Q: What does DFT (r2SCAN) give for Nb3AsTe3 in P6_3/m?
A: The mean on site force constant (Nb) is 180 N/m, the mean on site force constant (As) is 183 N/m and the mean on site force constant (Te) is 141 N/m.

Q: What does DFT (r2SCAN) give for NiAl2S4 in P4_122?
A: The isochoric specific heat at 298 K is 0.624 J/(g K).